We ran ωB97X-D3(BJ) on the gas-phase silylation RhCl(PF3)2 + SiH2Cl2 → Rh(SiHCl2)(PF3)2 + HCl (remark: an atom bridges the metal and another atom in the product) and found that its newly formed Rh–Si bond distance in product 1 is 2.26 Å, its Rh-Si Mayer BO (bond formed, product 1) is 0.88 and its Hirshfeld charge of Rh in the first product is -0.04 e.